First-principles data

According to DFT (r2SCAN), the oxygen-containing [1-10] symmetric tilt boundary Σ11(332) in bcc molybdenum (at interstitial sites, 4.3 atoms nm⁻² of solute) has a nearest-neighbor O-Mo distance (shortest) of 1.99 angstrom, a q_Bader(O solute) of -1.24 e and an expansion normal to the boundary relative to the clean boundary of 0.24 angstrom.
According to DD-RSH-CAM, Ru on Mo's site in 2H-MoTe2 (P63/mmc) has a maximum stable charge state of 1 e.
According to r2SCAN ΔSCF, Sn on Si's site next to interstitial Cu in diamond cubic Si (Fd-3m) (charge +1, atom: Sn with 4 Si at 2.53 to 2.59 Å and 1 Cu at 2.77 Å, part of the defect) (remark: such values missed their lab check, which had only other elements; one k-point can split like atoms by about 0.3 eV) has a ΔEB(Sn 3d) relative to Sn_Si (q = 0) of 0.43 eV, a Sn 3d BE shift due to initial-state effects, relative to the Sn-on-Si defect at q = 0 of 0.46 eV and a final-state component of the Sn 3d CLS (vs. Sn_Si with q = 0) of -0.03 eV.
At the r2SCAN ΔSCF level, an O atom (neighbours Ga at 1.86 Å (which has 4 O), Ga at 1.98 Å (5 O), In at 2.19 Å (6 O)) in In-Ga-Zn oxide (amorphous, 2:1:1 metal atomic ratio) (defect-free, melt-quenched sample 6) (remark: not checked against measurements; a learned potential made the glass) shows an O 1s core-level binding energy shift relative to the O average in the defect-free film of 0.12 eV.
According to DFT (r2SCAN), an O atom (bonded to 2 In, 1 Ga and 1 Zn; 3.12 Å from the defect) at interstitial H (charge +1; as a hydroxyl; nearest metals Zn at 2.5 Å, In at 2.6 Å, Ga at 2.6 Å, Zn at 2.6 Å and Zn at 2.8 Å) in amorphous InGaZnO4 of low density (4.75 g/cm³) (remark: such values missed their lab check; a learned potential made the glass; includes a lasting rearrangement of the glass) has a NQCC C_Q for ¹⁷O of 3.01 MHz and an asymmetry parameter of the nuclear quadrupole interaction of 0.36.
At the RPBE//rev-vdW-DF2 level, NH adsorbed on the Ir (111) facet (remark: the same calculation in rev-vdW-DF2 missed its lab check) shows an E_f (vs. NH₃(g), H₂(g)) of 0.30 eV.
According to transition-state theory on HSE06-D3(BJ)//r2SCAN+rVV10, tetrakis(dimethylamido)molybdenum adsorbed on a full inhibitor layer of bis(dimethylamino)dimethylsilane (bound by SiMe2(NMe2)2 + H* → SiC4H12N* + C2H7N; 1.8 per nm²) on amorphous Al₂O₃ film surface with an areal OH density of 7.2/nm² (supercell area 1.11 nm², p_gas = 10 Pa) (remark: not checked against measurements; one patch of a glass that a learned potential made; the slab has a lower form; with estimated vibrations) has a log10(equilibrium coverage) of the molecularly adsorbed species at 250 °C, as a fraction of sites and with reactions neglected of -9.1.
According to ωB97X-D3(BJ), the gas-phase conversion of NbBr₅ to Nb(SiH₃)Br₄ via silylation by SiH₄ with release of HBr has a molar reaction entropy ΔrS at T = 298 K and p = 1 bar of 14.0 J/(mol K) and a reaction zero-point energy change ΔE_ZPE of -1.7 kJ mol⁻¹.